First-principles data

C6H8MnO4S2 (P21212, No. 18)
functional: r2SCAN+rVV10
maximum spin moment within an atomic sphere: 4.11 μ_B
splitting between spin-up and spin-down bands averaged over the top 1 eV of filled states: 0.002 eV
splitting between spin-up and spin-down bands averaged over the bottom 1 eV of empty states: 0.012 eV
energy by which the best altermagnetic configuration is favored over the best non-altermagnetic one: 0.0 meV per magnetic atom

(NH4)2FeF5·H2O (Pbcn, No. 60)
functional: r2SCAN+U+rVV10
maximum spin moment within an atomic sphere: 4.06 μ_B
energy by which the best altermagnetic configuration is favored over the best non-altermagnetic one: -2.5 meV per magnetic atom

In4TaTi5 (P4/mmm, No. 123)
functional: r2SCAN meta-GGA
maximum spin moment within an atomic sphere: 0.89 μ_B

Na3CeU2N6 (C2/m)
functional: r2SCAN meta-GGA
maximum spin moment within an atomic sphere: 0.85 μ_B